First-principles data

Fe3Co7Pd2 (Pmmm), neutral Pd-on-Fe antisite (next to 8 Co and 4 Fe), 36-atom cell, from the pure elements by r²SCAN → E_form 0.11 eV
Ta3Mo (No. 129) by r²SCAN+SOC → mean density of states in a window of roughly ±0.4 eV centred on EF 1.066 states/eV per atom
SnPt3SSe7 (No. 156) by GFN1-xTB (tight binding) → mean density of states in a window of roughly ±0.4 eV centred on EF 0.437 states/eV per atom
Sr2Au2Bi (P4/mbm) by HSE06 (remark: doubtful: it includes the strain energy of another functional's geometry) → E_f -0.74 eV/atom
La5Sb3Br (P63/mcm) by r²SCAN+SOC → mean density of states in a window of roughly ±0.4 eV centred on EF 0.728 states/eV per atom
Y4BiTe3(100) surface (No. 139), film thickness 6.1 Å by HSE12s (remark: doubtful) → mean density of states in a window of roughly ±0.2 eV centred on EF 0.507 states/eV per atom
CaPt3B (P-31m), neutral Pt vacancy, 30-atom cell by PBEsol → mean density of states in a window of roughly ±0.4 eV centred on EF 0.328 states/eV per atom
CaAg4Zn2 (I4/mmm) by PBEsol → lowest optical-branch frequency at the BZ center (negative for an imaginary mode) 54.42 cm^-1
TiSiGe (No. 43) by PBEsol → average volume per atom 14.7 Å^3/atom
Ta4Cr, (100) thin film, ~7 Å thick ({210} of the parent cubic lattice), outermost Ta replaced by V by r²SCAN (remark: doubtful) → highest spin moment of any atom 2.773 μ_B
β-silver gallium oxide, zinc dopant on a gallium site, substituted fraction x = 1/8 by AM05 (remark: doubtful) → net spin magnetisation per cell 0.000 μ_B, highest spin moment of any atom 0.000 μ_B
Ti2Hf2MoC5 (No. 166), neutral interstitial boron, 40 atoms/cell by optB88-vdW → mean density of states in a window of roughly ±0.4 eV centred on EF 0.281 states/eV per atom
Pt3Ni3Ge4 (No. 38), neutral nickel-site vacancy (9-fold site), 30 atoms/cell by r²SCAN+rVV10 → mean density of states in a window of roughly ±0.4 eV centred on EF 0.398 states/eV per atom
Zr5C2N3(110) surface (No. 139), film thickness 9.2 Å by SOGGA → mean density of states in a window of roughly ±0.2 eV centred on EF 0.216 states/eV per atom
Si7C2Ge5 (C2), Ga substituting for Si (site 4 of 4), 1 in 21 by r²SCAN → cell length a 11.59 Å, b lattice parameter 5.235 Å, lattice parameter c 8.169 Å, mean distance between the dopant and its 2 nearest neighbours 2.128 Å, ΔV_atom/V_atom 0.693 %
A15 V3Au (Pm-3n) by HISS → mean density of states in a window of roughly ±0.4 eV centred on EF 0.459 states/eV per atom